Calculated properties

Within rev-vdW-DF2, Ti(N(CH3)2)2(HCl)N adsorbed on the N/Ti termination of TiN(100) (remark: this method missed its lab check; some starts fell apart, so it may be short-lived) is found to have a formation energy referenced to solid Ti and gas-phase CH4, NH3, HCl and H2 of 0.39 eV.
one Sb adatom on H-terminated Ru(0001) with H in every fcc hollow was studied in transition-state theory on rev-vdW-DF2 (remark: the same calculation in r2SCAN+rVV10 missed its lab check on barriers; the prefactor is assumed, and may be tenfold off), where its jump rate per path along the easiest diffusion direction at 25 °C equals 0.00021 s⁻¹, its jump rate per path along the easiest diffusion direction at 100 °C equals 0.53 s⁻¹, its jump rate per path along the easiest diffusion direction at 250 °C equals 4400 s⁻¹ and its jump rate per path along the easiest diffusion direction at 400 °C equals 700000 s⁻¹.
Within GGA-PBEsol, Ti diffusion along the Mo(110)/β-Si3N4(0001) coincidence interface (15:2 coincidence cell, rotation angle 19.5°, Si3N4 strained by 3.6% and 1.5%) (remark: the same calculation in r2SCAN missed its lab check; an idealized interface) is found to have an E_seg relative to the most stable bulk Mo site (negative = bound) of -0.59 eV.
Within GGA-PBEsol, polar orthorhombic (Pca21) Hf0.5Zr0.5O2 with Ti on 12.5% of the cation sites ((001) film with εxx = εyy = -2% in the film plane, one quasirandom Hf14Zr14Ti4O64 supercell, monodomain, index 1 for the long axis, index 3 for the polarization direction relative to fluorite) (remark: not checked against measurements) is found to have a C44 of 85 GPa, a C55 of 94 GPa and a C66 of 141 GPa.
the gas-phase dissociative ionization e⁻ + InCp3 → InCp2 + Cp⁺ + 2 e⁻ was studied in r2SCAN-D4//ωB97X-D3(BJ) (remark: not checked against measurements), where its reaction threshold energy from thermochemistry at 0 K equals 10.10 eV.
Within GGA-PBEsol, Si at the Ir(111)/TaN(0001) coincidence interface with N-terminated WC-type TaN (areal solute density 1/1.02 nm⁻², commensurate 16:13 surface cells, θ = 13.9°, ε(TaN) = 2.7%, 2.7%) (remark: not checked against measurements; an idealized interface, with no sites tried inside the TaN) is found to have a ΔE_seg for the most stable segregation site, bulk Ir substitutional reference (negative = attractive) of -1.41 eV.
Within HSE06 ΔSCF, an O atom (bonded to 2 Al at 1.71 to 1.72 Å with an angle of 167°; 3.3 Å from the defect's centre; 4.7 Å into the amorphous Al2O3 from the interface) at an O vacancy with added 2 H (charge +4; 2.0 Å into the amorphous Al2O3 from the interface) in a stack of non-crystalline Al2O3 layer over a non-crystalline SiO2 underlayer (remark: atoms' shifts narrowly missed their lab check; one small model of the interface; includes a wider rearrangement of the stack; an unsure alignment; atoms move off their sites; the passivant doesn't stay bonded at the defect) is found to have a change in the same atom's O 1s binding energy on introducing the defect of 2.47 eV.
Within LC-ωPBE-D3(BJ)/SMD//B3LYP-D4, the aqueous cleavage of the Si-O bond of Si(OH)3-OB(OH)2 (a cluster model of borosilicate glass) by H2PO4⁻ (3 further explicit waters, etchant at 1 mol/L, associative path) (remark: this method missed its lab check; the change with temperature is unreliable) is found to have a common logarithm of the transition-state theory (TST) rate per bond per second in 1 molar etchant at 80 °C of 3.8 and a common logarithm of the transition-state theory (TST) rate per bond per second in 1 molar etchant at 160 °C of 3.4.
Within LAK on r2SCAN geometries, an In atom (bonded to 5 O at 2.07 to 2.23 Å) in amorphous In-Zn-O with In:Zn = 2:1 (no defects, quench #6) (remark: such values missed their lab check, which had only other elements; a learned potential made the glass) is found to have a C_Q(¹¹⁵In) of -204 MHz.
perovskite-type BaZrO3 with 1 Zn on the Zr sublattice and 1 vacancy on the O sublattice per 8 formula units (lowest-energy config. found, stress = 0, SG Cm, pseudocubic a ≤ b ≤ c) was studied in GGA-PBEsol (remark: the same calculation in r2SCAN+rVV10 missed its lab check; the cell is polar, so this may be a frozen ferroelectric's response), where its soft phonon frequency for polarization along a equals 197 cm⁻¹, its ω_soft (E ∥ b) equals 197 cm⁻¹, its soft-mode frequency along the c axis equals 80 cm⁻¹, its relative contribution of the soft mode to the lattice dielectric constant along a equals 0.14, its fraction of the b-axis ionic permittivity due to the soft mode equals 0.14 and its ratio of the soft-mode dielectric strength to the ionic permittivity along c equals 0.15.
An O atom (bonded to 1 In and 3 Zn at 1.92 to 2.10 Å) in amorphous In-Zn oxide (In:Zn = 1:2) (defect-free, quenched sample 4) was studied in r2SCAN with semicore states (remark: such values missed their lab check; a learned potential made the glass), where its ¹⁷O quadrupolar coupling constant C_Q equals 2.23 MHz.
Within HSE, Ta_W in free-standing monolayer 2H-WS2 under 4% biaxial tensile strain (remark: depends on the cell's size; such values missed their lab check) is found to have a donor level (+/0) above Ev of -0.23 eV, a donor level (+/0) below Ec of 1.61 eV and a (+1/0) transition level referenced to vacuum of -6.12 eV.